Simulation summary

[DFT-PBE] Fe₂GaN₃ in Imm2, -1.2% biaxial strain in the (100) plane: longest distance from N to its first shell of neighbours = 1.980 Å, strain normal to the (100) plane = 1.011 %
[rev-vdW-DF2] BN in Fmm2, -1.2% uniaxial strain along [100]: longest distance from N to its first shell of neighbours = 1.449 Å, mean transverse strain = 0.223 %
[rev-vdW-DF2] GaB3N3As in Cm, at 3 GPa: longest distance from N to its first shell of neighbours = 1.577 Å, change in volume = -6.371 %
[DFT-PBEsol] Ge₂SiN₄ in P2₁/m, -0.75% biaxial strain in the (001) plane: longest distance from N to its first shell of neighbours = 1.851 Å, strain normal to the (001) plane = 0.579 %